DFT results

LDA run on CaSnS2 (calcium tin sulfide) (P4/mmm) (remark: doubtful: it includes the strain energy of another functional's geometry) finished: energy relative to the P21/m structure = -21.15 meV/atom